DFT results

Compound; Case; Method; Remark; Result
a Ge dangling bond (backed by three Ge) near the interface of Al2O3 on Ge(001); 0.6 Å into the Ge from interface 2, the lower (001) face of Ge against Al2O3, total charge 0, reaction: Ge• + H2 → Ge-H + H; HSE06 + transition-state theory with a kT/h prefactor; "one path at one site in one model; the released atom ends up bonded, not free; an end point may not be fully relaxed; not checked against measurements"; "log10 of the zero-point-corrected forward rate per second (at 125 °C) -2.9; log10 of the zero-point-corrected forward rate per second (at 400 °C) 3.8"
a Si dangling bond (backed by two O and one Si) near the interface of SiO2 on Si(001) (model 2); 0.9 Å into the amorphous SiO2 from interface 1, total charge 0, reaction: Si-H → bare Si + H in a nearby bond; HISS + transition-state theory with a kT/h prefactor; "one path at one site in one model; more than one step, with one saddle converged; the same calculation in HSE06 missed its lab check"; "log10 of the zero-point-corrected forward rate per second (at 125 °C) -27.9; log10 of the zero-point-corrected forward rate per second (at 400 °C) -11.0; log10 of the zero-point-corrected reverse rate per second (at 125 °C) 8.0; log10 of the zero-point-corrected reverse rate per second (at 400 °C) 10.2"
oxygen atom at a regular site near the amorphous HfO₂/amorphous In₃GaZn₂O₈ interface; 1.1 Å into the amorphous HfO2 from interface 1, total charge +1, reaction: O-H → H on another O, sought towards the channel's middle; HISS + transition-state theory with a kT/h prefactor; "one path at one site in one model; not checked against measurements"; "log10 of the zero-point-corrected forward rate per second (at 125 °C) -0.8; log10 of the zero-point-corrected forward rate per second (at 400 °C) 5.0; log10 of the zero-point-corrected reverse rate per second (at 125 °C) 8.0; log10 of the zero-point-corrected reverse rate per second (at 400 °C) 10.2"
a Si dangling bond (backed by two Si and one O) near the interface of HfO2/SiO2 on Si(001) (model 2); 0.5 Å into the Si from interface 1, the upper (001) face of Si against SiO2, total charge 0, reaction: Si• + H2 → Si-H + H; r2SCAN + transition-state theory with a kT/h prefactor; "one path at one site in one model; the released atom ends up bonded, not free; the same calculation in HSE06 missed its lab check"; "log10 of the zero-point-corrected forward rate per second (at 125 °C) 4.0; log10 of the zero-point-corrected forward rate per second (at 400 °C) 7.8; log10 of the zero-point-corrected reverse rate per second (at 125 °C) -7.7; log10 of the zero-point-corrected reverse rate per second (at 400 °C) 1.0"